Calculated properties

compound	space group	case	functional	remark	result
PdAu2	C2/m	-	r²SCAN+rVV10	-	net magnetization 0.00 μ_B/atom
GeW2O8	P2/c	-	HSE06 hybrid DFT	-	V/N 11.2 Å³ per atom
magnesium selenate	Cmcm, #63	-	NEVPT2	-	E(³T_2) of Ni²⁺ 0.875 eV; d–d excitation energy to the ³T_1(F) state of nickel(II) 1.53 eV; Ni²⁺ ³A_2 → ³T_1(P) transition energy 3.19 eV
chalcopyrite CdGeP2	I-42d	element: Ge	r²SCAN, initial state alone	-	mean initial-state EB(Ge 3d5/2) 29.53 eV; range of initial-state Ge 3d5/2 binding energies across sites 0.00 eV
zinc gold oxide (ZnAu2O4)	I41/amd, #141	(001) surface plane	GGA-PBEsol	may be polar	surface energy σ 0.64 J/m²
calcium scandium antimonide (CaScSb)	P4/nmm, #129	-	r²SCAN+rVV10	-	ρ 4.24 g cm⁻³; E_hull (compound itself excluded from the hull) 36 meV per atom; cohesive energy of the solid 4.05 eV atom⁻¹; D(EF) 0.24 per eV per atom
Zn8Mg23GeS32	P-42m, #111	-	r²SCANh	-	V/N 22.0 Å³ per atom
magnesium scandium titanium oxide (Mg8Sc15TiO32)	R-3m, #166	-	PBE0	-	V/N 11.9 Å³ per atom
Pb23ZnO24	Amm2	(011) surface	r²SCAN+rVV10	-	surface energy σ 0.45 J/m²
Hf-Ni-Bi compound HfNiBi	F-43m, #216	-	r²SCAN+rVV10	-	V/N 19.8 Å³ per atom
Ba4Nb2WO12	R3m	-	r²SCAN+rVV10	-	K0 124 GPa
barium chromium rhodium fluoride (Ba8CrRh7F40)	P-1, #2	(10-1) surface plane	r2SCAN meta-GGA	may be polar	surface energy σ 0.50 J/m²
HfTiB4	P6/mmm	-	r2SCAN meta-GGA	-	net magnetization 0.00 μ_B/atom
MgHfN2	I41/amd	-	HSE06 hybrid DFT	-	calculated Eg 1.78 eV
caesium cadmium nitrite	R3, #146	-	the study of doping limits (r²SCAN+rVV10, against HSE06's band edges)	-	E_CBM − E_pin for n-type doping 1.58 eV
holmium iron phosphide (HoFe4P2)	P42/mnm, #136	-	r2SCAN meta-GGA	-	ρ 7.78 g cm⁻³; E_hull (compound itself excluded from the hull) 29 meV per atom; D(EF) 0.51 per eV per atom